DFT-r2SCAN predicts that a Zn atom (bonded to 3 O; to 4 O without the defect; 3.56 Å from the defect) at an O vacancy holding one H (charge +1; as H on metal; the missing O was bonded to 4 Zn; nearest metals Zn at 1.7 Å, Zn at 2.1 Å, Zn at 2.8 Å, Zn at 3.2 Å and Zn at 3.6 Å) in a-Ga-Zn-O (cation ratio Ga:Zn = 1:5) (remark: such values missed their lab check; a learned potential made the glass; includes a lasting rearrangement of the glass) has a C_Q(⁶⁷Zn) of 47.9 MHz and a quadrupolar asymmetry parameter η$_Q$ of 0.62. HSE06 on r2SCAN geometries predicts that a Zn atom (with a share of the trapped electrons; neighbours O at 1.94, 1.96 and 2.16 Å; nearest metal Zn at 2.53 Å; 2.77 Å from the defect) at interstitial H (charge -1; as a hydroxyl; nearest metals Ga at 2.5 Å, Zn at 2.8 Å, In at 2.9 Å, Ga at 3.0 Å and Zn at 3.3 Å) in amorphous indium gallium zinc oxide with an atomic ratio of In:Ga:Zn = 1:1:2 (remark: such values missed their lab check; a learned potential made the glass; metals trap two of the electrons, and in HSE06 such forms are almost never as stable as charge +1; includes a lasting rearrangement of the glass) has a C_Q(⁶⁷Zn) of 23.3 MHz and a quadrupolar asymmetry parameter η$_Q$ of 0.76. LAK on r2SCAN geometries predicts that a Zn atom (bonded to 4 O; 3.97 Å from the defect) at interstitial H (charge -1; as H on metal; nearest metals Zn at 1.6 Å, Zn at 1.7 Å, Ga at 2.3 Å, Zn at 2.8 Å and In at 3.1 Å) in amorphous indium gallium zinc oxide with an atomic ratio of In:Ga:Zn = 1:3:6 (remark: such values missed their lab check; a learned potential made the glass; usually not the lowest form at this charge) has a C_Q(⁶⁷Zn) of -26.5 MHz. LAK on r2SCAN geometries gives a Zn atom (bonded to 4 O; 3.05 Å from the defect) at interstitial H (charge +1; as a hydroxyl; nearest metals Zn at 2.5 Å, Zn at 2.6 Å, In at 2.8 Å, Zn at 2.9 Å and Zn at 3.0 Å) in amorphous indium gallium zinc oxide with an atomic ratio of In:Ga:Zn = 2:1:2 (remark: such values missed their lab check; a learned potential made the glass) a C_Q(⁶⁷Zn) of 18.5 MHz. HSE06 on r2SCAN geometries gives a Zn atom (bonded to 4 O; 3.62 Å from the defect) at an O vacancy holding one H (charge +1; as H on metal; the missing O was bonded to 1 In, 1 Ga and 2 Zn; nearest metals Ga at 1.9 Å, In at 2.2 Å, Zn at 2.3 Å, Zn at 2.5 Å and Zn at 3.6 Å) in amorphous InGaZnO$_4$ cooled from the melt at 270 K/ps (remark: such values missed their lab check; a learned potential made the glass; includes a lasting rearrangement of the glass) a C_Q(⁶⁷Zn) of 19.9 MHz. HSE06 on r2SCAN geometries predicts that a Zn atom (bonded to 4 O at 1.95 to 2.09 Å) in a-In-Zn-O (cation ratio In:Zn = 1:3) (defect-free, quenched sample 1) (remark: such values missed their lab check; a learned potential made the glass) has a C_Q(⁶⁷Zn) of 22.4 MHz. LAK on r2SCAN geometries gives a Zn atom (bonded to 4 O; 3.41 Å from the defect) at an O vacancy holding one H (charge +1; as H on metal; the missing O was bonded to 1 In and 3 Zn; nearest metals Zn at 2.0 Å, In at 2.1 Å, Zn at 2.4 Å, Zn at 2.5 Å and Zn at 3.4 Å) in amorphous indium gallium zinc oxide with an atomic ratio of In:Ga:Zn = 3:1:2 (remark: such values missed their lab check; a learned potential made the glass) a C_Q(⁶⁷Zn) of 26.6 MHz. HSE06 on r2SCAN geometries gives a Zn atom (bonded to 4 O; 3.94 Å from the defect) (the lower in coupling of 2 such) at an O vacancy holding two H (charge +2; as one H on metal and a hydroxyl; the missing O was bonded to 2 In and 2 Zn; nearest metals Zn at 2.0 Å, In at 2.1 Å, In at 2.6 Å, Zn at 3.0 Å and Zn at 3.0 Å) in amorphous In-Zn oxide (In:Zn = 1:2) (remark: such values missed their lab check; a learned potential made the glass) a C_Q(⁶⁷Zn) of 28.5 MHz. DFT-r2SCAN gives a Zn atom (bonded to 5 O; 3.76 Å from the defect) at interstitial H (charge -1; as a hydroxyl; nearest metals Zn at 2.1 Å, In at 2.4 Å, Zn at 2.5 Å, Zn at 2.6 Å and Zn at 2.9 Å) in amorphous indium gallium zinc oxide with an atomic ratio of In:Ga:Zn = 5:1:6 (remark: such values missed their lab check; a learned potential made the glass; the structure isn't a minimum in HSE06; it may ionize in a larger cell; metals trap two of the electrons, and in HSE06 such forms are almost never as stable as charge +1; includes a lasting rearrangement of the glass) a C_Q(⁶⁷Zn) of 17.6 MHz and a quadrupolar asymmetry parameter η$_Q$ of 0.31. LAK on r2SCAN geometries gives a Zn atom (bonded to 4 O; to 5 O without the defect; 4.00 Å from the defect) at an O vacancy (charge +2; the missing O was bonded to 2 In, 1 Ga and 1 Zn; nearest metals Zn at 2.2 Å, Ga at 2.4 Å, In at 2.4 Å, In at 2.6 Å and Zn at 3.5 Å) in amorphous indium gallium zinc oxide with an atomic ratio of In:Ga:Zn = 2:1:1 (remark: such values missed their lab check; a learned potential made the glass; the sign means little, as η is near 1) a C_Q(⁶⁷Zn) of -26.6 MHz. HSE06 on r2SCAN geometries predicts that a Zn atom (bonded to 4 O; 3.86 Å from the defect) at an O vacancy holding two H (charge 0; as two H on metals; the missing O was bonded to 1 In, 1 Ga and 2 Zn; nearest metals Ga at 1.9 Å, Zn at 2.1 Å, Zn at 2.1 Å, In at 2.4 Å and Zn at 3.3 Å) in amorphous In-Ga-Zn oxide (In:Ga:Zn = 2:1:3) (remark: such values missed their lab check; a learned potential made the glass) has a C_Q(⁶⁷Zn) of 25.8 MHz. HSE06 on r2SCAN geometries predicts that a Zn atom (bonded to 5 O; 2.48 Å from the defect) at interstitial H (charge -1; as a hydroxyl; nearest metals Ga at 2.4 Å, Zn at 2.5 Å, Zn at 2.5 Å, In at 2.6 Å and Ga at 2.8 Å) in amorphous In-Ga-Zn oxide (In:Ga:Zn = 1:2:1) (remark: such values missed their lab check; a learned potential made the glass; metals trap two of the electrons, and in HSE06 such forms are almost never as stable as charge +1; the sign means little, as η is near 1) has a C_Q(⁶⁷Zn) of -22.9 MHz.